Calculated properties

formula	space group	case	method	remark	result
monoclinic NiS2	No. 14	two-dimensional (2D) nanosheet, 1-layer slab	HISS	-	VBM depth below vacuum 6.72 eV
tetragonal Co4Pt5Cu	No. 123	(101) surface, film thickness 10.6 Å	r2SCAN+rVV10	-	magnetization M 1.03 μB per atom
TaRu2RhAl2	P4mm	neutral Ru vacancy (site 3 of 4), 48-atom cell, from the pure elements	r2SCAN meta-GGA	doubtful	E_f 1.70 eV
trigonal Pb6S3Se2Te	No. 164	neutral selenium-on-sulfur antisite defect (Se_S) (site 2 of 2), simulation box of 36 atoms	HSE06 hybrid DFT	-	calculated largest energy gap near the Fermi level 0.786 eV; calculated E_LUMO − E_HOMO 0.786 eV
TaNbMoMn	P4mm	(110) surface, 6.6 Å film	HSE06 hybrid DFT	doubtful: the cells may be in different spin or electronic states, so their differences needn't come from the stated change	DOS near EF (about ±0.2 eV) 0.631 states/eV per atom
Ru4CuAl5	-	(110) film, about 9 Å thick ({310} on the underlying cubic axes), with Ni for the outermost Ru	DFT (PBEsol)	-	mean distance to the closest neighbouring atom 2.480 Å; thickness t measured between outermost atomic centres 8.150 Å; nearest-neighbour separation between a substitutional atom and the host film 2.398 Å
Ag4SnSe5	-	thin (001)-oriented layer, roughly 8 angstroms thick	DFT (PBEsol)	-	work function φ 4.85 eV
SrCa2Zn2Ga7	R-3m	-	PET-OMat-S (machine-learned potential)	-	single-crystal elastic constant C44 23.42 GPa; highest phonon frequency at q = 0 for the cell used in the calculation 211.4 cm⁻¹; alloy formation enthalpy from the R-3m parent compounds SrCa2Zn9 and SrCa2Ga9 -35.57 meV per atom; ν_VRH 0.241; speed of sound (longitudinal, polycrystalline) 3.981 km s⁻¹; isotropic aggregate VS 2.325 km s⁻¹